With HSE06 hybrid DFT, we obtain for a vacancy on an inner site of S in free-standing monolayer TiS3 (remark: the same atoms are lower as another defect; such sites, shapes and spins missed their lab check) a net spin moment (charge +2) of 0.0 μB and a net spin moment (charge +1) of 1 μB.

Calculations on MoO(OH)I2(ads) → MoO2I2(ads) + H(ads) on the Mo(321) surface with harmonic transition-state theory on RPBE//rev-vdW-DF2 (remark: the barrier may be far too high, as the path may not begin at the reactant's lowest pose) yield a log10 of the backward rate constant in s⁻¹ (300 °C, per site at unit coverages) of 0.5.